Simulation summary

When gaseous RhBr4 (name: rhodium tetrabromide) is calculated with r2SCAN-D4//ωB97X-D3(BJ), the electronic energy of the quartet relative to the doublet is 0.67 eV.
We ran ωB97M-V//ωB97X-D3(BJ) on gaseous RuOCl2⁺ (doublet, cation of: dichlorooxoruthenium) and found that its electronic energy of the quartet relative to the doublet is 0.28 eV.
When gaseous Fe(CO)3(NH3)⁻ (doublet, anion of: amminetricarbonyliron) is calculated with B2GP-PLYP-D3(BJ)//ωB97X-D3(BJ), the electronic energy of the quartet relative to the doublet is 0.16 eV.
When gaseous PdO2⁻ (doublet, anion of: palladium dioxide) is calculated with ωB97M-V//ωB97X-D3(BJ) (remark: a ground state's spin is unsure; spin-contaminated), the electronic energy of the quartet relative to the doublet is 0.05 eV.
When gaseous ReBr5⁺ (doublet, cation of: rhenium pentabromide) is calculated with PBE0-D3(BJ)//ωB97X-D3(BJ), the electronic energy of the quartet relative to the doublet is 0.35 eV.
We ran PBE0-D3(BJ)//ωB97X-D3(BJ) on gaseous MoCp2Cl2⁻ (doublet, in loosely held pieces, anion of: dichlorobis(cyclopentadienyl)molybdenum) and found that its electronic energy of the quartet relative to the doublet is 0.26 eV.
When gaseous Co(C2H4) (name: (ethylene)cobalt) is calculated with r2SCAN-D4//ωB97X-D3(BJ) (remark: a ground state's spin is unsure), the electronic energy of the quartet relative to the doublet is 0.06 eV.
When gaseous ReOCl⁻ (doublet, anion of: chlorooxorhenium) is calculated with r2SCAN-D4//ωB97X-D3(BJ), the electronic energy of the quartet relative to the doublet is 0.39 eV.
When gaseous TiF(OH)⁻ (doublet, anion of: fluoro(hydroxo)titanium) is calculated with r2SCAN-D4//ωB97X-D3(BJ), the electronic energy of the quartet relative to the doublet is 0.14 eV.
When gaseous Zr(OtBu) (name: (tert-butoxo)zirconium) is calculated with PBE0-D3(BJ)//ωB97X-D3(BJ), the electronic energy of the quartet relative to the doublet is 0.09 eV.